| formula | space group | case | method | remark | result |
|---|---|---|---|---|---|
| CsLi₅Bi₂ | P3m1 | - | TASK | - | calculated E_gap 1.46 eV |
| Mg5Zn3 | P63/mcm | Sn substituting for Mg (8-fold site), 1 in 20 | HSE06 | - | D(E) averaged from about 0.4 eV below to about 0.4 eV above EF 0.309 states/eV per atom |
| Cd₂HgZn₂Te₅ | Cm | Al substituting for Cd (site 1 of 2), site fraction 1/6 | HSE06 | - | calculated gap between the highest occupied and lowest unoccupied levels 0.000 eV |
| Ba2Pt3AuGa4 | P-4m2 | neutral Pt vacancy (4-fold site), 30-atom cell | r2SCAN+SOC | - | D(E) averaged from about 0.4 eV below to about 0.4 eV above EF 0.557 states/eV per atom |
| BaPdZnAl (112̄0) | R3m | slab thickness = 8.7 Å | PBEsol | - | surface formation energy 0.92 J/m² |
| TiBi₂ (100) | Fddd | slab thickness = 4.3 Å | rev-vdW-DF2 | doubtful | work function 4.44 eV |
| NbVW | Imma | - | HSE06 | - | D(E) averaged from about 0.4 eV below to about 0.4 eV above EF 0.357 states/eV per atom |
| Li₂MgTiO₄ | I4̄m2 | neutral Ti-on-Mg antisite defect, pure-element reservoirs, 40-atom supercell | LDA | doubtful: it includes the strain energy of another functional's geometry | E_f -0.82 eV |
| SnPt4S10 | P-1 | In substituting for Pt (site 2 of 2), 1 in 8 | N12 | doubtful: it includes the strain energy of another functional's geometry | ΔE_sub 0.84 eV |
| Cr₃N₂ | C2/m | C substituting for N (site 2 of 3), site fraction 1/18 | MS0 | - | D(E) averaged from about 0.4 eV below to about 0.4 eV above EF 0.722 states/eV per atom |
| Mo₄NiCuAl₁₀ | Pmmm | neutral Mo-on-Al antisite defect (next to 8 Al and 4 Mo), pure-element reservoirs, 32-atom supercell | HSE06 | doubtful: it includes the strain energy of another functional's geometry | E_f 1.54 eV |
| In₃Se₂ (100) | Fdd2 | slab thickness = 6.1 Å | r²SCAN | - | work function 4.70 eV |
| KCuTe | P6₃/mmc | Pb substituting for Cu, site fraction 1/8 | HSE06 | doubtful | total spin magnetic moment of the cell 0.500 μB; maximum site-projected spin moment 0.133 μB |
| fergusonite CaMoO₄ | - | Sc substituting for Mo, site fraction 1/4 | r2SCAN+rVV10 | - | total spin magnetic moment of the cell 3 μB; maximum site-projected spin moment 0.756 μB |
| Nb₂Ru | - | slab model of the (001) surface, approximately 10 Å thick, with Al on the outermost Nb sites | HSE06 | - | work function 2.94 eV |
| Ti6Bi2N | - | (0001) film, about 14 Å thick (on the ordered crystal's own axes), with Sb for the outermost Bi | r²SCAN | doubtful | work function 3.91 eV |
| Hf₂CSb (112̄0) | R3̄m | slab thickness = 10.1 Å | PBEsol | - | surface formation energy 1.91 J/m² |
| CoTeI | C2/m | - | HSEsol | - | calculated smallest valence-to-conduction band gap at the same k-point 1.240 eV |
| AgAlSnSe₄ | Imma | P substituting for Se (next to 1 Ag, 2 Al and 1 Sn), site fraction 1/16 | SevenNet-l3i5 (machine-learned potential) | - | ΔE_sub 1.13 eV |
| Zr₃IrNi₂Zn₃ (101̄0) | P6̄2m | slab thickness = 6.1 Å | r²SCAN | - | work function 3.72 eV |
| InCl₃ | - | two-dimensional structure | MGGAC | - | electron affinity χ 3.71 eV |
| Ti₆MoWFe₄ | I4/mmm | - | MACE-MPA-0 (machine-learned potential) | - | G_Hill 66.91 GPa; aggregate Young's modulus Y (VRH) 178.7 GPa; maximum zone-centre vibrational frequency of the computational cell 314.3 1/cm; energy relative to the composition-weighted average of Ti₃MoFe₂ and Ti₃WFe₂ in their P4/mmm forms 1.102 meV per atom; Poisson's ratio (Voigt–Reuss–Hill average) 0.335; vL (polycrystal) 5.890 km/s |
| FeCuAl (100) | P4/nmm | slab thickness = 4.4 Å | SCAN+rVV10 | doubtful: it includes the strain energy of another functional's geometry | surface formation energy 2.29 J/m² |
| Mo6S7Br | P1 | close pair | HSE06 | - | calculated largest gap near EF 1.023 eV; calculated gap between the highest occupied and lowest unoccupied levels 0.066 eV |